MoCoNi$_2$Si$_5$ (space group #119) by r²SCAN-L -> density of states within about 0.4 eV of the Fermi energy 0.441 states/eV per atom
Ta$_2$PtAl$_3$ (space group #166), neutral interstitial N atom, supercell of 24 atoms by vdW-DF3-opt1 -> density of states within about 0.4 eV of the Fermi energy 0.388 states/eV per atom
Y$_2$Au$_4$ZnGa$_3$ (space group #115), neutral vacant Au site (site 3 of 3), supercell of 30 atoms by HSE06 -> density of states within about 0.4 eV of the Fermi energy 0.425 states/eV per atom
Ti$_2$Ag (space group #139), Cd at the Ti position, 5.56% Cd doping by PBEsol -> density of states within about 0.4 eV of the Fermi energy 0.795 states/eV per atom